{"formula": "Ta3Zr5", "sg": "No. 123", "xc": "DFT (r2SCAN)", "N(E) within ~0.2 eV of E_F [states/eV per atom]": 1.616}
{"formula": "In4N2PAs", "sg": "No. 156", "xc": "DFT (PBEsol)", "cell volume per atom [Å^3/atom]": 21}
{"formula": "Sc2SiGeSe6", "sg": "R3", "xc": "HSE06+D3(BJ)", "electron effective mass m* [m_0]": 0.71}
{"formula": "CsScSe2", "sg": "R-3m", "xc": "DFT (PBEsol)", "softest optical mode frequency at q = 0 (negative if unstable) [cm-1]": 61.98, "average electronic part of the relative permittivity": 6.963, "directionally averaged long-wavelength refractive index": 2.639}